DFT results

Crystal & Space group & Functional & Result \\
\hline
In1 Pt1 Sc1 Zn1 & F-43m, no. 216 & DFT-r2SCAN & ε_2 at 0.5 eV excluding the intraband (Drude) term 2.0; ε_2 at 0.75 eV excluding the intraband (Drude) term 4.9; ε_2 at 1 eV excluding the intraband (Drude) term 25; ε_2 at 1.25 eV excluding the intraband (Drude) term 59; ε_2 at 1.5 eV excluding the intraband (Drude) term 42; ε_2 at 2 eV excluding the intraband (Drude) term 14 \\
Ir1 Y8 Zn2 & C2/m, no. 12 & DFT-r2SCAN & C44 36.5 GPa; C55 6.9 GPa; C66 40.5 GPa; C15 -1.0 GPa; C25 1.1 GPa; C35 -6.3 GPa \\